First-principles data

DFT (r2SCAN) predicts that Sn substituting for Sb (site 1 of 3) in Al6P2AsSb3 [P3m1] (1 in 12) has an energy of substitution of 1.16 eV.

PET-OMat-S (machine-learned potential) gives monoclinic Ni₄ZnAl [C2/m] (remark: without LO-TO splitting) a top zone-centre optical mode of 330 cm⁻¹.

MACE-MPA-0 (machine-learned potential) predicts that rhombohedral LaScTi₂O₆ [R3] has an elastic stiffness constant C44 of 45.52 GPa, an isotropic Poisson ratio (VRH) of 0.340, a longitudinal sound velocity v_l (polycrystalline) of 6.476 km s⁻¹, a polycrystalline transverse sound velocity of 3.190 km s⁻¹ and a Debye characteristic temperature from elastic data of 463.8 K.

DFT (r2SCAN) gives Bi substituting for Au (BiAu) in orthorhombic Ca₂AuN [Cmcm] (doped with 25% bismuth) (remark: doubtful: the cells may differ in a second way, such as a distortion that only some of them made, so their differences needn't come from the stated change) an a of 3.509 Å, a cell parameter along the b axis of 18.72 Å, a lattice parameter c of 5.006 Å and an average bond length at the dopant site (13 nearest neighbors) of 3.381 Å.